Simulation summary

PBEsol gives LaAgTi2O6 (P4/mmm) (+1.2% equibiaxial strain in (001)) an elastic strain energy of 3.117 meV per atom and an average of the two in-plane principal stresses (tension taken as positive) of 3.803 GPa.